DFT results

| Formula | Space group | Method | Remark | ΔEf [eV per atom] | observed |
|---|---|---|---|---|---|
| AuCu2Al | P4/mmm | LAK | doubtful: it includes the strain energy of another functional's geometry | -0.16 | - |
| Ba2SrCaP2O | Cmcm, No. 63 | r²SCAN | - | -1.85 | - |
| HfZr2GeO8 | I4/mmm | r²SCAN | - | -3.04 | - |
| Zn4S3Se | Amm2 | r2SCAN+rVV10 | - | -0.59 | - |
| Mn2NbTe4 | C2/m, No. 12 | GGA-PBEsol | - | -0.19 | - |
| ScInS2 | R-3m, No. 166 | PET-MAD-S 1.6 (machine-learned potential) | - | -1.53 | - |
| TiNi2Zn3 | P4/mmm | HSE | doubtful: it includes the strain energy of another functional's geometry | -0.19 | - |
| Ca2HgO2Cl2 | C2/m, No. 12 | GGA-PBEsol | - | -2.10 | - |
| Cd2Pb4I11Br | Pm | rVV10 | - | -0.97 | - |
| GdC2 | C2/m, No. 12 | GGA-PBEsol | - | -0.30 | GdC2 (I4/mmm): formation enthalpy = -25 kcal/mol, or -0.361 eV/atom (298 K) |
| SrCoCu4 | P-6m2, No. 187 | GGA-PBEsol | - | 0.08 | - |
| AgGa3AsPSe2 | P1, No. 1 | r²SCAN | - | -0.50 | - |
| TiVSi | P4/nmm | DFT-LDA | doubtful: it includes the strain energy of another functional's geometry | -0.71 | - |
| CuS2O7 | P-1, No. 2 | SevenNet-l3i5 (machine-learned potential) | - | -1.08 | - |
| La2Pt4Al3Si | P-4m2 | HSE | doubtful: it includes the strain energy of another functional's geometry | -1.26 | - |
| SiCP2 | P21 | GGA-PBEsol | - | 0.38 | - |